First-principles data

Within DD-r2SCANH with spin-orbit coupling, cubic C6Cs2N6ReSc (Fm-3m) is found to have a calculated band gap of 3.49 eV. Within r2SCAN, cubic As4Sn3 (P-43m) is found to have a calculated band gap of 0.78 eV.